Simulation summary

westerveldite (FeAs), (001) facet, 11.8 Å thin film by GGA-PBEsol (remark: not the ground state) → electronic DOS in a window of about ±0.2 eV centered on the Fermi energy 1.055 states/eV per atom, DOS spin polarization near EF -53.07 %, maximum site-projected spin moment 1.582 μ_B
In4AgMg5 in No. 123 by r²SCAN → electronic DOS in a window of about ±0.2 eV centered on the Fermi energy 0.354 states/eV per atom
ZrMgSb, (001)-oriented slab, about 7 Å thick, orientation given in the ordered crystal's axes, with lutetium in place of the outermost magnesium by r²SCAN → electronic DOS in a window of about ±0.2 eV centered on the Fermi energy 0.814 states/eV per atom
Rh2YAs2(100) in No. 129, 4.2 Å thin film by GGA-PBEsol → electronic DOS in a window of about ±0.2 eV centered on the Fermi energy 0.820 states/eV per atom
PdFeP(100) in No. 129, 7.2 Å thin film by r²SCAN → electronic DOS in a window of about ±0.2 eV centered on the Fermi energy 0.589 states/eV per atom, maximum site-projected spin moment 2.628 μ_B
CdSb2(0001) in No. 164, 16.4 Å thin film by HSE → electronic DOS in a window of about ±0.2 eV centered on the Fermi energy 0.465 states/eV per atom
Se, (001)-oriented slab, around 11 Å in thickness by r²SCAN+D3(BJ) → electronic DOS in a window of about ±0.2 eV centered on the Fermi energy 0.327 states/eV per atom
LaCaS2 in No. 123 by GGA-PBEsol → electronic DOS in a window of about ±0.2 eV centered on the Fermi energy 0.305 states/eV per atom, mean carrier speed at the Fermi energy 7.436 10⁵ m/s, polycrystalline shear modulus in the Voigt-Reuss-Hill approximation 44.17 GPa, Young's modulus (Voigt–Reuss–Hill average) 111.1 GPa, C11 133.4 GPa, C12 75.05 GPa
In5Ni6Mg(100) in No. 12, 19.6 Å thin film by r²SCAN → electronic DOS in a window of about ±0.2 eV centered on the Fermi energy 0.528 states/eV per atom
BaGa2Al4 in Cmmm, (110) surface, 8.6 Å film by vdW-DF2 (remark: doubtful) → electronic DOS in a window of about ±0.2 eV centered on the Fermi energy 0.366 states/eV per atom
Al2Cu4Ag, (100)-oriented slab, about 8 Å thick, orientation given in the ordered crystal's axes, with iridium in place of the outermost silver by r²SCAN → electronic DOS in a window of about ±0.2 eV centered on the Fermi energy 0.363 states/eV per atom
CoTiSi(010) in No. 11, 5.5 Å thin film by vdW-DF2 → electronic DOS in a window of about ±0.2 eV centered on the Fermi energy 1.004 states/eV per atom
In2Rh3Mg(10-10) in No. 164, 11.6 Å thin film by r²SCAN+D3(BJ)-ATM → electronic DOS in a window of about ±0.2 eV centered on the Fermi energy 0.392 states/eV per atom
Y5Bi4Te in I4/m by HSE → electronic DOS in a window of about ±0.2 eV centered on the Fermi energy 0.189 states/eV per atom
PtRhFeMg(110) in No. 216, 8.6 Å thin film by r²SCAN → electronic DOS in a window of about ±0.2 eV centered on the Fermi energy 0.407 states/eV per atom, DOS spin polarization near EF -50.36 %, maximum site-projected spin moment 3.481 μ_B
TiRuRhZn in P4mm, (110) surface, 8.6 Å film by HSE → electronic DOS in a window of about ±0.2 eV centered on the Fermi energy 0.430 states/eV per atom
CrWB(100) in No. 71, 6.1 Å thin film by r²SCAN → electronic DOS in a window of about ±0.2 eV centered on the Fermi energy 0.755 states/eV per atom
Rh5V, (010)-oriented slab, approx. thickness 11 Å, Ru instead of the outermost Rh by LDA → electronic DOS in a window of about ±0.2 eV centered on the Fermi energy 1.086 states/eV per atom
InPt2Sc, (110)-oriented slab, approx. thickness 9 Å, Ga instead of the outermost In by GGA-PBEsol → electronic DOS in a window of about ±0.2 eV centered on the Fermi energy 0.424 states/eV per atom
Sr2Pd2Bi3, (100) film, about 11 Å thick (on the ordered crystal's own axes), with Sb for the outermost Bi by HSE → electronic DOS in a window of about ±0.2 eV centered on the Fermi energy 0.218 states/eV per atom
SnWS3Se(110) in No. 44, 5.1 Å thin film by HSE (remark: doubtful) → electronic DOS in a window of about ±0.2 eV centered on the Fermi energy 0.258 states/eV per atom
Ga4NiCo2Ir(10-10) in No. 166, 4.7 Å thin film by GGA-PBEsol → electronic DOS in a window of about ±0.2 eV centered on the Fermi energy 0.662 states/eV per atom, DOS spin polarization near EF -13.88 %, maximum site-projected spin moment 0.675 μ_B
Au4Y(110) in No. 12, 10.6 Å thin film by r²SCAN+SOC → electronic DOS in a window of about ±0.2 eV centered on the Fermi energy 0.367 states/eV per atom
PtFeMnTi(110) in No. 216, 8.5 Å thin film by LDA → electronic DOS in a window of about ±0.2 eV centered on the Fermi energy 0.933 states/eV per atom, DOS spin polarization near EF 12.24 %, maximum site-projected spin moment 3.376 μ_B
Ru5Pt4 in I4/mmm, (100) surface, 8.1 Å film by HISS → electronic DOS in a window of about ±0.2 eV centered on the Fermi energy 0.663 states/eV per atom
NbVB in I4/mmm, (001) surface, 13.0 Å film by MGGAC → electronic DOS in a window of about ±0.2 eV centered on the Fermi energy 0.665 states/eV per atom
NiBaGe, (001)-oriented slab, about 8 Å thick, orientation given in the ordered crystal's axes, with tin in place of the outermost germanium by TASK → electronic DOS in a window of about ±0.2 eV centered on the Fermi energy 0.666 states/eV per atom
Pd3Ag in Pm-3m, (111) surface, 11.3 Å film by HSE (remark: doubtful) → electronic DOS in a window of about ±0.2 eV centered on the Fermi energy 0.721 states/eV per atom
In2Co in No. 140 by HSE → electronic DOS in a window of about ±0.2 eV centered on the Fermi energy 0.478 states/eV per atom
NiRhLaSi2 in No. 129 by WC → electronic DOS in a window of about ±0.2 eV centered on the Fermi energy 0.413 states/eV per atom
NbTa2VC4(11-20) in No. 166, 7.7 Å thin film by r²SCAN → electronic DOS in a window of about ±0.2 eV centered on the Fermi energy 0.505 states/eV per atom
Co2YBGe(100) in No. 107, 3.7 Å thin film by r²SCAN+rVV10 (remark: doubtful) → electronic DOS in a window of about ±0.2 eV centered on the Fermi energy 0.781 states/eV per atom